Computed values

crystal & system & method & remark & (+2/+1) charge transition level above the a-InGaZnO$_4$ VBM [eV] \\
\hline
V_O defect in the interface region of a-Al$_2$O$_3$ on a-InGaZnO$_4$ & site in the amorphous InGaZnO$_4$ film, 0.2 Å off interface 1, bonds to 1 aluminum, 1 gallium and 1 zinc & TASK & one site in one model; a metastable level in HSE06; the glass itself may hold the carrier; a lower structure may be missing; the same calculation in HSE06 missed its lab check & 2.22 \\